Computed values

- gaseous NiCl2(NCMe)⁺, doublet, cation of: (acetonitrile)dichloronickel: ωB97M-V//ωB97X-D3(BJ) (remark: spin-contaminated) electronic energy of the quartet relative to the doublet 0.21 eV
- InGaZnO4 quenched into the amorphous state at 270 K ps⁻¹, O atom (bonded to 1 In and 3 Zn; 3.12 Å from the defect) at interstitial H (charge -1; as H on metal; nearest metals Zn at 1.6 Å, In at 2.1 Å, Ga at 2.3 Å, Ga at 2.9 Å and Ga at 3.0 Å): LAK on r²SCAN geometries (remark: such values missed their lab check; a learned potential made the glass; usually not the lowest form at this charge) C_Q(¹⁷O) 2.30 MHz
- hydroxylated α-quartz SiO2(0001) (9.7 geminal silanols/nm²), etch step (*O)Si(OH)3 + H2O(g) + H2O(g) → *OH + H2O(g) + Si(OH)4(g) (H2O breaking the last Si-O back bond, with a second H2O as the proton's relay; once the site has reacted with 1 H2O), A_cell = 1.44 nm²: r²SCAN+rVV10 (remark: charges from the smooth valence density) partial charge (Bader) on the reacting silicon at the transition state 3.22 e
- α-Al2O3 [R-3c, #167], interstitial nitrogen atom (N_i), charge 0, spin 1/2, about C1 symmetry, nucleus: O with 4 Al at 1.83 to 2.08 Å, 2.35 Å from the atom with the most spin: HSE ¹⁷O hyperfine coupling (Axx + Ayy + Azz)/3 -16.2 MHz, ¹⁷O dipolar hyperfine coupling T (A∥ = a_iso + 2T) -5.50 MHz, Voronoi spin population of the atom 0.030 electrons, s-projected spin magnetization within the atom's PAW sphere 0.002 electrons, PAW-sphere p spin population of the atom 0.025 electrons
- amorphous In-Ga-Zn oxide (In:Ga:Zn = 5:1:3), O atom (bonded to 1 In and 2 Ga; 2.80 Å from the defect) at interstitial H (charge -1; as a hydroxyl; nearest metals Ga at 2.4 Å, Ga at 2.6 Å, Zn at 2.6 Å, In at 2.7 Å and In at 2.8 Å): HSE06 on r²SCAN geometries (remark: such values missed their lab check; a learned potential made the glass; it may ionize in a larger cell; metals trap two of the electrons, and in HSE06 such forms are almost never as stable as charge +1; includes a lasting rearrangement of the glass) C_Q(¹⁷O) 4.42 MHz
- HfCl2(NH2)2 → HfCl(NH2)2 + Cl (gas phase): CCSD(T)//ωB97X-D3(BJ) (remark: not checked against measurements) bond dissociation energy D_0 5.34 eV
- the gas-phase reaction GeH3(SMe) → GeH3 + SMe: ωB97M(2)//PBE0-D3(BJ) (remark: not checked against measurements) bond dissociation enthalpy at 298 K 310.0 kJ mol⁻¹
- the gas-phase reaction AlEt3(PH3) → AlEt3 + PH3: a collision-limit estimate on ωB97M-V//PBE0-D3(BJ) (remark: not checked against measurements) upper-limit estimate of log10(k∞ / s⁻¹) at T = 200 °C 12.4
- γ-H2V [Fm-3m, #225]: rev-vdW-DF2 (remark: not checked against measurements) Gibbs free energy of formation at 200 °C from solid V and H2 gas at 1 bar (harmonic approximation) 0.047 eV atom⁻¹, Gibbs free energy of formation at 300 °C from solid V and H2 gas at 1 bar (harmonic approximation) 0.097 eV atom⁻¹, Gibbs free energy of formation at 400 °C from solid V and H2 gas at 1 bar (harmonic approximation) 0.148 eV atom⁻¹
- amorphous Ta2O5 surface bearing 4.7 OH groups per nm², reaction O-H* + Hf(MeCp)2Me2 → O-Hf(MeCp)Me2* + MeCpH (Hf(MeCp)2Me2 = dimethylbis(methylcyclopentadienyl)hafnium), surface cell area 1.27 nm², p = 10 Pa: transition-state theory on r²SCAN+rVV10 (remark: this method missed its lab check on sticking probabilities; one patch of a glass that a learned potential made; the slab has a lower form; with estimated vibrations) log10(A / s⁻¹) for the reaction from the adsorbed state at 250 °C 12.1, log10(k/s⁻¹) from the adsorbed state at 250 °C 0.4
- 4H-SiC(0001), with one H on each top Si atom, after adsorbing 2.0 HCl per nm², 0.98 nm² slab cell: r²SCAN+rVV10 (remark: a rebuilt layer, which a real surface needn't reach; on the hexagonally stacked one of this polytype's two terraces; this method missed its lab check on level shifts) HOMO level of the slab's upper half relative to vacuum -6.62 eV, lowest unoccupied state in the upper half of the slab, referenced to the vacuum level -3.53 eV
- Cu diffusion along the Σ5 (310)[001] symmetric tilt grain boundary in fcc Au: RPBE (remark: the same calculation in r2SCAN missed its lab check; may depend on the cell's width) Em of the substitutional Cu–Au vacancy pair along [1-30] 0.44 eV